Simulation summary

Within HSE06, F$_{O}$-Li$_{Ga}$ in monoclinic gallium(III) oxide (charge +1, spin 1, on the Ga site with 4 O at a mean 1.84 Å and the O site with 3 Ga at a mean 1.91 Å, about Cs symmetry, nucleus: Ga with 4 O at 1.82 to 1.89 Å, 1.89 Å from the atom with the most spin, mean of 2 alike) (remark: the sign means little, as η is near 1) is found to have a quadrupole coupling eQVzz/h of ⁶⁹Ga of 23.7 MHz and a field-gradient asymmetry η of 0.97.

As on N's site next to B on Ga's site in wurtzite GaN [P63mc] (charge +1, spin 1/2, about Cs symmetry, nucleus: Ga with 3 N at 1.92 to 1.93 Å and 1 As at 2.31 Å, 2.31 Å from the atom with the most spin, mean of 2 alike) was studied in HSE06, where its quadrupole coupling eQVzz/h of ⁶⁹Ga equals 13.6 MHz, its field-gradient asymmetry η equals 0.35, its net spin on the atom (in its Voronoi cell) equals 0.014 electrons, its net s spin on the atom (in its PAW sphere) equals -0.002 electrons, its net p spin on the atom (in its PAW sphere) equals 0.004 electrons and its net d spin on the atom (in its PAW sphere) equals 0.005 electrons.